Simulation summary

[transition-state theory on RPBE with r²SCAN+rVV10's prefactor] a single Co adatom on one layer of pseudomorphic Cu on Pt(111) (remark: not checked against measurements; it's partly embedded in the top layer; the added element's arrangement is assumed; the prefactor is assumed, and may be tenfold off; only a scale, as the barrier is under 3 kT): site-exchange rate per path with a top-layer atom, 400 °C = 2.3e+11 s⁻¹
[transition-state theory on PBEsol with r²SCAN+rVV10's prefactor] isolated Ga adatom on Al(100) (remark: the same calculation in r2SCAN+rVV10 missed its lab check on barriers; the prefactor is assumed, and may be tenfold off): site-exchange rate per path with a top-layer atom, 25 °C = 4.2e+07 s⁻¹, site-exchange rate per path with a top-layer atom, 100 °C = 4.2e+08 s⁻¹, site-exchange rate per path with a top-layer atom, 250 °C = 5.9e+09 s⁻¹, site-exchange rate per path with a top-layer atom, 400 °C = 2.5e+10 s⁻¹
[transition-state theory on PBEsol with r²SCAN+rVV10's prefactor] single Co adatom on Ta(110) with Mg in a quarter of its top layer (remark: not checked against measurements; functionals disagree on its spin; the added element's arrangement is assumed; the prefactor is assumed, and may be tenfold off): site-exchange rate per path with a top-layer atom, 25 °C = 0.00015 s⁻¹, site-exchange rate per path with a top-layer atom, 100 °C = 0.32 s⁻¹, site-exchange rate per path with a top-layer atom, 250 °C = 2000 s⁻¹, site-exchange rate per path with a top-layer atom, 400 °C = 250000 s⁻¹
[transition-state theory on PBEsol with r²SCAN+rVV10's prefactor] a single Ge adatom on Mo(211) (remark: the same calculation in r2SCAN+rVV10 missed its lab check on barriers; the prefactor is assumed, and may be tenfold off): site-exchange rate per path with a top-layer atom, 25 °C = 4e-17 s⁻¹, site-exchange rate per path with a top-layer atom, 100 °C = 2.5e-11 s⁻¹, site-exchange rate per path with a top-layer atom, 250 °C = 9.9e-05 s⁻¹, site-exchange rate per path with a top-layer atom, 400 °C = 0.45 s⁻¹
[transition-state theory on r²SCAN+rVV10] isolated Ir adatom on Au(100) (remark: this method missed its lab check on barriers; the adatom is metastable, as it's lower once it enters or rearranges the surface; functionals disagree on its spin; the prefactor is assumed, and may be tenfold off): site-exchange rate per path with a top-layer atom, 25 °C = 1.2e+10 s⁻¹, site-exchange rate per path with a top-layer atom, 100 °C = 3.9e+10 s⁻¹, site-exchange rate per path with a top-layer atom, 250 °C = 1.4e+11 s⁻¹